{"compound": "amorphous Si3N4 surface with 4.3 NH2 nm⁻² and 4.3 NH nm⁻²", "system": "MoO2Cl2 adsorbed on a full inhibitor layer of trichloro(propyl)silane (bound by Si(nPr)Cl3 + H* → SiC3H7Cl2* + HCl; 2.6 per nm²), simulation cell cross-section 1.16 nm²", "method": "rev-vdW-DF2//r2SCAN+rVV10", "remark": "not checked against measurements; one patch of a glass that a learned potential made; the slab has a lower form", "molecular adsorption energy (negative if bound) [eV]": -0.45}
{"compound": "clean (110) facet of W", "system": "MoCl5 adsorbed on a full inhibitor layer of (dimethylamino)trimethylsilane (bound by SiMe3(NMe2) → SiC5H14N* + ½ H2; 2.0 per nm²), less one molecule per cell,, simulation cell cross-section 1.48 nm²", "method": "r2SCAN+rVV10", "remark": "not checked against measurements", "molecular adsorption energy (negative if bound) [eV]": -7.40}
{"compound": "bare Ru(0001)", "system": "benzotriazole adsorbed, 1.01 nm² cell", "method": "optB88-vdW//r2SCAN+rVV10", "remark": "not checked against measurements", "molecular adsorption energy (negative if bound) [eV]": -2.46}
{"compound": "amorphous SiO2 surface bearing 4.1 OH groups per nm²", "system": "isopropoxodimethylaluminium adsorbed on a full inhibitor layer of bis(dimethylamino)dimethylsilane (bound by SiMe2(NMe2)2 + H* → SiC4H12N* + C2H7N; 2.1 per nm²), less one molecule per cell,, simulation cell cross-section 1.45 nm²", "method": "HSE06-D3(BJ)//r2SCAN+rVV10", "remark": "not checked against measurements; one patch of a glass that a learned potential made; the reference layer relaxed to a lower form; the slab has a lower form", "molecular adsorption energy (negative if bound) [eV]": -1.60}
{"compound": "clean (110) facet of Mo", "system": "acetic acid adsorbed, simulation cell cross-section 1.12 nm²", "method": "optB88-vdW//r2SCAN+rVV10", "remark": "not checked against measurements; the adsorbed molecule has a nearly broken bond", "molecular adsorption energy (negative if bound) [eV]": -1.72}
{"compound": "amorphous Al2O3 surface bearing 7.2 OH groups per nm²", "system": "tetrakis(dimethylamido)hafnium adsorbed on a full inhibitor layer of acetic acid (bound by AcOH + OH* → C2H3O2* + H2O; 5.4 per nm²), simulation cell cross-section 1.11 nm²", "method": "HSE06-D3(BJ)//r2SCAN+rVV10", "remark": "not checked against measurements; one patch of a glass that a learned potential made; the reference layer relaxed to a lower form; the slab has a lower form", "molecular adsorption energy (negative if bound) [eV]": -0.92}
{"compound": "bare Cu(111)", "system": "(cyclopentadienyl)tris(dimethylamido)hafnium adsorbed on a full inhibitor layer of 1,2,4-triazole (bound by triazole → C2H2N3* + ½ H2; 5.4 per nm²), 1.48 nm² cell", "method": "optB88-vdW//r2SCAN+rVV10", "remark": "not checked against measurements", "molecular adsorption energy (negative if bound) [eV]": -1.56}
{"compound": "clean TiN(100)", "system": "dicarbonyl(methylcyclopentadienyl)(nitrosyl)molybdenum adsorbed on a full inhibitor layer of acetylacetone (enol) (bound by Hacac → C5H7O2* + ½ H2; 3.4 per nm²), simulation cell cross-section 1.78 nm²", "method": "optB88-vdW//r2SCAN+rVV10", "remark": "not checked against measurements; its electronic state is in doubt", "molecular adsorption energy (negative if bound) [eV]": -0.67}
{"compound": "amorphous HfO2 surface bearing 6.7 OH groups per nm²", "system": "diethyl disulfide adsorbed, simulation cell cross-section 1.19 nm²", "method": "HSE06-D3(BJ)//r2SCAN+rVV10", "remark": "not checked against measurements; one patch of a glass that a learned potential made", "molecular adsorption energy (negative if bound) [eV]": -1.46}